SiGeO$_4$ [#1] by DFT (PBE) (remark: doubtful: it includes the strain energy of another functional's geometry) → configurational energy (P21 ordering taken as zero) -20.14 meV/atom